[HSE06 on r2SCAN+rVV10 geometries] 180° domain boundary on (21-30) in wurtzite AlN, IDB* structure, kink-kink separation 2.5 cells, kink-mediated wall motion using the existing kinks, ε_biax = +3% (⊥ polar axis) (remark: not checked against measurements): DW energy = 241.9 mJ/m², domain-wall motion barrier per unit wall area = 143.2 mJ/m²
[LDA on r2SCAN+rVV10 geometries] 180° domain wall on (100) in polar orthorhombic (Pca21) Hf0.5Zr0.5O2, with the tetragonal pattern reversed and the polar layers in register, cations ordered in planes that alternate along b (remark: not checked against measurements): DW energy = 232.1 mJ/m², barrier for the whole wall to move one step with oxygen crossing the cation plane = 60.5 mJ/m²
[r2SCAN+rVV10] 180° domain boundary on (10-10) in wurtzite InN, IDB* in the zigzag configuration (remark: not checked against measurements; one structure has almost no gap): DW energy = 225.7 mJ/m², domain-wall motion barrier per unit wall area = 360.6 mJ/m²
[LDA on r2SCAN+rVV10 geometries] the 180° domain wall on (010) in polar orthorhombic (Pca21) HfO2, with the tetragonal pattern reversed and the polar layers shifted by half a cell (remark: not checked against measurements; the cell's two walls differ; a lower form on the path isn't counted): DW energy = 356.8 mJ/m², barrier for the whole wall to move one step, with oxygen staying in its cation tetrahedron = 364.3 mJ/m²
[RPA@r2SCAN on r2SCAN+rVV10 geometries] the 180° domain wall on (100) in polar orthorhombic (Pca21) ZrO2, with the tetragonal pattern kept and the polar layers in register (remark: not checked against measurements; in a short cell, with convergence untested): DW energy = 197 mJ/m², barrier for the whole wall to move one step, with oxygen staying in its cation tetrahedron = 66.0 mJ/m²
[HSE06 on r2SCAN+rVV10 geometries] the 180° domain wall on (11-20) in wurtzite ZnO, the armchair inversion boundary, at +4% biaxial strain across the polar axis (remark: not checked against measurements): DW energy = 129.3 mJ/m², domain-wall motion barrier per unit wall area = 73.2 mJ/m²
[DFT-r2SCAN] the 180° domain wall on (100) in tetragonal KNbO3, at -1% biaxial strain across the polar axis (remark: not checked against measurements): DW energy = 19.6 mJ/m², ΔP across the domain wall = 99.1 μC cm⁻²
[LDA on r2SCAN+rVV10 geometries] 180° domain wall on (100) in polar orthorhombic (Pca21) Hf0.75Ce0.25O2, with the tetragonal pattern kept and the polar layers shifted by half a cell, cations ordered with one Ce in each 12-atom cell (remark: not checked against measurements; the cell's two walls may interact): DW energy = 261.2 mJ/m², barrier for the whole wall to move one step, with oxygen staying in its cation tetrahedron = 26.0 mJ/m²
[DFT-PBEsol] 180° domain boundary on (31-40) in wurtzite GaP, IDB* structure, kink-kink separation 3.5 cells, kink-mediated wall motion using the existing kinks, ε_biax = -3% (⊥ polar axis) (remark: not checked against measurements): DW energy = 320.5 mJ/m², domain-wall motion barrier per unit wall area = 162.7 mJ/m², ΔP across the domain wall = 201.2 μC cm⁻²
[HSE06 on r2SCAN+rVV10 geometries] (100)-oriented 180° domain wall in tetragonal PbTi0.500Hf0.500O3, random solid solution, one 180-site model (remark: not checked against measurements): DW energy = 95 mJ/m²
[HSE06 on r2SCAN+rVV10 geometries] (10-10) 180° domain wall in R3c LiNbO3, 180° X wall, ε_xx = ε_yy = -3%, z ∥ polar axis (remark: not checked against measurements; the cell's two walls differ): DW energy = 213.7 mJ/m², domain-wall motion barrier per unit wall area = 27.8 mJ/m²
[DFT-PBEsol] 180° domain boundary on (10-10) in wurtzite BN, IDB* boundary on {10-10}, -2% equibiaxial strain ⊥ c (remark: not checked against measurements): DW energy = 902.2 mJ/m², ΔP across the domain wall = 441.7 μC cm⁻²
[r2SCAN+rVV10] 180° domain boundary on (11-20) in wurtzite Al0.750Gd0.250N, armchair 180° wall, one random site decoration, 240 sites (remark: not checked against measurements): DW energy = 242 mJ/m², mean domain-wall motion barrier (rigid planar wall, one step) = 182 mJ/m²
[DFT-PBEsol] 180° domain boundary on (10-10) in wurtzite GaN, IDB* in the zigzag configuration (remark: not checked against measurements): DW energy = 319.3 mJ/m², domain-wall motion barrier per unit wall area = 531.9 mJ/m², ΔP across the domain wall = 267.6 μC cm⁻²
[PBEsol on r2SCAN+rVV10 geometries] the 180° domain wall on (10-10) in wurtzite Al0.917Mg0.056Ta0.028N, the zigzag inversion boundary IDB*, one random arrangement of 216 sites (remark: not checked against measurements): DW energy = 232 mJ/m², mean domain-wall motion barrier (rigid planar wall, one step) = 485 mJ/m²
[DFT-PBEsol] 180° domain wall on (100) in polar orthorhombic (Pca21) Zr0.75Hf0.25O2, with the tetragonal pattern reversed and the polar layers in register, cations ordered with one Hf in each 12-atom cell (remark: not checked against measurements): DW energy = 233.5 mJ/m², barrier for the whole wall to move one step with oxygen crossing the cation plane = 50.7 mJ/m², change in P across the wall, with O moving through the cation plane = 133.2 μC cm⁻²